Simulation summary

## diamond cubic Si (Fd-3m, #227), indium–vacancy pair (In<sub>Si</sub>–V<sub>Si</sub>), charge -2, spin 1/2, about C2h symmetry, nucleus: In with 6 Si at 2.81 to 2.83 Å, part of the defect, 2.83 Å from the atom with the most spin
HSE results
net unpaired spin inside the atomic Voronoi polyhedron: -0.008 electrons
PAW-sphere s spin population of the atom: -0.014 electrons
integrated p spin density inside the atomic PAW sphere: -0.029 electrons
d-projected spin magnetization within the atom's PAW sphere: 0.046 electrons

## free-standing (001) slab of polar orthorhombic (Pca21) Hf<sub>0.5</sub>Zr<sub>0.5</sub>O<sub>2</sub> with 6 cation layers, polar axis c, Hf and Zr in alternate planes, at +1.5% biaxial strain, with 1 × (OH⁻ added on the positive face and H⁺ added on the negative face) per 27 Å² cell
one-shot HSE06 on r²SCAN+rVV10 orbitals and geometries results
remark: not checked against measurements
surface energy per unit area (mean of both faces, relative to the equally strained crystal and free H2O at 0 K): 1.20 J/m²
energy relative to the bulk monoclinic (P21/c) phase without strain and free H2O at 0 K: 428.3 meV per cation
bulk energy difference ΔE (equally strained parent crystal minus unstrained monoclinic P21/c): 88.9 meV per cation